| Crystal | Space group | System | Method | Remark | ω_max(Γ) [cm^-1] |
|---|---|---|---|---|---|
| GaAlCO | P3m1 | +3.6% [0001] uniaxial strain, lateral dimensions fixed | PBEsol | without LO-TO splitting | 645 |
| Zr3N4 | I-43d | - | PBEsol | without LO-TO splitting | 762 |